First-principles data

| formula | symmetry | theory | result |
|---|---|---|---|
| B7FO13Zn3 | R3c | r²SCAN | mean atoms-in-molecules (AIM) charge on Zn 1.44 e; mean atoms-in-molecules (AIM) charge on B 2.44 e; mean atoms-in-molecules (AIM) charge on O -1.58 e; mean atoms-in-molecules (AIM) charge on F -0.79 e |
| O8P2Rb3Sr | C2/m | r²SCAN | mean atoms-in-molecules (AIM) charge on Rb 0.88 e; mean atoms-in-molecules (AIM) charge on Sr 1.68 e; mean atoms-in-molecules (AIM) charge on P 3.85 e; mean atoms-in-molecules (AIM) charge on O -1.50 e |
| Ca9N2Sn3 | P-3m1 | r²SCAN | mean atoms-in-molecules (AIM) charge on Ca 1.31 e; mean atoms-in-molecules (AIM) charge on Sn -2.42 e; mean atoms-in-molecules (AIM) charge on N -2.03 e |
| NbPbRbS4 | P21/m | r²SCAN+rVV10 | mean atoms-in-molecules (AIM) charge on Rb 0.84 e; mean atoms-in-molecules (AIM) charge on Pb 1.14 e; mean atoms-in-molecules (AIM) charge on Nb 1.91 e; mean atoms-in-molecules (AIM) charge on S -0.97 e |
| ordered Ta0.5Nb0.5Mo | P4/mmm | r²SCAN | mean atoms-in-molecules (AIM) charge on Ta 0.55 e; mean atoms-in-molecules (AIM) charge on Nb 0.58 e; mean atoms-in-molecules (AIM) charge on Mo -0.57 e |
| Ge2MnNa4Se6 | C2 | r²SCAN | mean atoms-in-molecules (AIM) charge on Na 0.86 e; mean atoms-in-molecules (AIM) charge on Mn 1.21 e; mean atoms-in-molecules (AIM) charge on Ge 0.81 e; mean atoms-in-molecules (AIM) charge on Se -1.04 e |
| beta-diplatinum silicide | - | r²SCAN | mean atoms-in-molecules (AIM) charge on Pt -0.72 e; mean atoms-in-molecules (AIM) charge on Si 1.43 e |
| RbSb2 | C2/m | r²SCAN+rVV10 | mean atoms-in-molecules (AIM) charge on Rb 0.76 e; mean atoms-in-molecules (AIM) charge on Sb -0.38 e |
| V6Cr5Fe | Immm | r²SCAN | mean atoms-in-molecules (AIM) charge on V 0.52 e; mean atoms-in-molecules (AIM) charge on Cr -0.41 e; mean atoms-in-molecules (AIM) charge on Fe -1.09 e |
| CeCuIn | P-62m | r²SCAN | mean atoms-in-molecules (AIM) charge on Ce 1.29 e; mean atoms-in-molecules (AIM) charge on Cu -0.86 e; mean atoms-in-molecules (AIM) charge on In -0.43 e |
| NaCl-type strontium telluride | - | r²SCAN+rVV10 | mean atoms-in-molecules (AIM) charge on Sr 1.49 e; mean atoms-in-molecules (AIM) charge on Te -1.49 e |
| BaNiS3Sc | Cmcm | r²SCAN | mean atoms-in-molecules (AIM) charge on Ba 1.47 e; mean atoms-in-molecules (AIM) charge on Ni 0.45 e; mean atoms-in-molecules (AIM) charge on Sc 1.83 e; mean atoms-in-molecules (AIM) charge on S -1.25 e |
| MnV10 | C2/m | r²SCAN | mean atoms-in-molecules (AIM) charge on V 0.09 e; mean atoms-in-molecules (AIM) charge on Mn -0.94 e |
| Mg3S2Se | Immm | r²SCAN | mean atoms-in-molecules (AIM) charge on Mg 1.70 e; mean atoms-in-molecules (AIM) charge on Se -1.67 e; mean atoms-in-molecules (AIM) charge on S -1.72 e |
| B2Mn5Mo2V | P4/mbm | r²SCAN | mean atoms-in-molecules (AIM) charge on V 0.70 e; mean atoms-in-molecules (AIM) charge on Mo 0.46 e; mean atoms-in-molecules (AIM) charge on Mn 0.08 e; mean atoms-in-molecules (AIM) charge on B -1.00 e |
| Co4NiPt | Pmmm | r²SCAN | mean atoms-in-molecules (AIM) charge on Co 0.21 e; mean atoms-in-molecules (AIM) charge on Ni -0.13 e; mean atoms-in-molecules (AIM) charge on Pt -0.69 e |
| AgF | P63/mmc | r²SCAN | mean atoms-in-molecules (AIM) charge on Ag 0.75 e; mean atoms-in-molecules (AIM) charge on F -0.75 e |
| Ge2Ni2Tm | I4/mmm | r²SCAN | mean atoms-in-molecules (AIM) charge on Tm 1.69 e; mean atoms-in-molecules (AIM) charge on Ni -0.36 e; mean atoms-in-molecules (AIM) charge on Ge -0.48 e |
| AuInPtSc | F-43m | r²SCAN | mean atoms-in-molecules (AIM) charge on Sc 1.68 e; mean atoms-in-molecules (AIM) charge on Pt -1.34 e; mean atoms-in-molecules (AIM) charge on Au -0.99 e; mean atoms-in-molecules (AIM) charge on In 0.66 e |
| Al4Ga5Zn | C2/m | r²SCAN | mean atoms-in-molecules (AIM) charge on Zn -0.48 e; mean atoms-in-molecules (AIM) charge on Ga -0.42 e; mean atoms-in-molecules (AIM) charge on Al 0.64 e |
| SrAl2SiO3N2 | P212121 | r²SCAN | mean atoms-in-molecules (AIM) charge on Sr 1.64 e; mean atoms-in-molecules (AIM) charge on Al 2.53 e; mean atoms-in-molecules (AIM) charge on Si 3.22 e; mean atoms-in-molecules (AIM) charge on O -1.70 e; mean atoms-in-molecules (AIM) charge on N -2.42 e |
| Cl2Co2F5K3 | Imm2 | r²SCAN+U | mean atoms-in-molecules (AIM) charge on K 0.87 e; mean atoms-in-molecules (AIM) charge on Co 1.49 e; mean atoms-in-molecules (AIM) charge on Cl -0.76 e; mean atoms-in-molecules (AIM) charge on F -0.82 e |
| C10H9NO3 | P-1 | r²SCAN+rVV10 | mean atoms-in-molecules (AIM) charge on C 0.38 e; mean atoms-in-molecules (AIM) charge on H 0.13 e; mean atoms-in-molecules (AIM) charge on O -1.21 e; mean atoms-in-molecules (AIM) charge on N -1.29 e |
| Nb5Ta4Ti2 | P-1 | r²SCAN | mean atoms-in-molecules (AIM) charge on Ti 0.95 e; mean atoms-in-molecules (AIM) charge on Ta -0.38 e; mean atoms-in-molecules (AIM) charge on Nb -0.08 e |
| B2F8NaTl | P-3 | r²SCAN | mean atoms-in-molecules (AIM) charge on Na 0.92 e; mean atoms-in-molecules (AIM) charge on Tl 0.94 e; mean atoms-in-molecules (AIM) charge on B 2.52 e; mean atoms-in-molecules (AIM) charge on F -0.86 e |
| BaMgSn2 | Pnma | r²SCAN | mean atoms-in-molecules (AIM) charge on Ba 1.23 e; mean atoms-in-molecules (AIM) charge on Mg 1.42 e; mean atoms-in-molecules (AIM) charge on Sn -1.32 e |
| NbPd2Ru | P4/mmm | r²SCAN | mean atoms-in-molecules (AIM) charge on Nb 1.43 e; mean atoms-in-molecules (AIM) charge on Ru -0.38 e; mean atoms-in-molecules (AIM) charge on Pd -0.52 e |
| NbS2Sn | P-6m2 | r²SCAN | mean atoms-in-molecules (AIM) charge on Sn 0.53 e; mean atoms-in-molecules (AIM) charge on Nb 1.56 e; mean atoms-in-molecules (AIM) charge on S -1.05 e |
| C14H12O6S3 | C2/c | r²SCAN+rVV10 | mean atoms-in-molecules (AIM) charge on C 0.22 e; mean atoms-in-molecules (AIM) charge on H 0.06 e; mean atoms-in-molecules (AIM) charge on O -1.24 e; mean atoms-in-molecules (AIM) charge on S 1.21 e |
| Pt5Si3Zr2 | Cmc21 | r²SCAN | mean atoms-in-molecules (AIM) charge on Zr 1.82 e; mean atoms-in-molecules (AIM) charge on Pt -1.32 e; mean atoms-in-molecules (AIM) charge on Si 0.98 e |
| O4ScW | Cmmm | r²SCAN+U | mean atoms-in-molecules (AIM) charge on Sc 2.16 e; mean atoms-in-molecules (AIM) charge on W 2.91 e; mean atoms-in-molecules (AIM) charge on O -1.27 e |
| GaKSe3 | P1 | r²SCAN+rVV10 | mean atoms-in-molecules (AIM) charge on K 0.83 e; mean atoms-in-molecules (AIM) charge on Ga 1.06 e; mean atoms-in-molecules (AIM) charge on Se -0.63 e |